orthorhombic Ba1 Ga3 La1 O7 (Cmm2, #35) | DFT-HSE06 | calculated minimum direct energy gap: 5.12 eV | bandgap calculated with spin–orbit coupling (SOC): 5.10 eV
trigonal Cu2 Gd1 O4 Y1 (P-3m1, #164), (10-10) face | DFT-r2SCAN | surface energy per unit area: 0.83 J/m²
tetragonal Ag1 Cd1 Rb1 Te2 (I-4m2, #119) | HSE06+D3 | total magnetic moment per atom: 0.00 Bohr magnetons per atom
monoclinic Ag1 Bi5 S8 (C2/m, #12) | DFT-HSE06 | calculated bandgap energy: 0.81 eV
orthorhombic Cu1 Hf1 S3 Tl1 (Cmcm, #63), temperature: 900, bands: hse06, carriers: electrons, doping: 19 | phonons at Γ and the response to a field (r2SCAN) | ε_s (AMSET input): 34.9 | polar phonon effective energy ħω_eff: 23 meV
tetragonal Cd2 Cs2 Te3 (P4_12_12, #92) | r2SCAN+rVV10 | E_form: -0.89 eV atom⁻¹
hexagonal Ga1 Mg6 Zn3 (P6_3mc, #186) | DFT-r2SCAN | E_form: -0.10 eV atom⁻¹
orthorhombic Cu2 Si1 Te3 (Cmc2_1, #36), temperature: 600, bands: hse06, carriers: holes, doping: 19 | r2SCAN's bands fitted to HSE06's (with spin-orbit coupling) | bandgap of the input band structure (HSE06 with SOC): 0.64 eV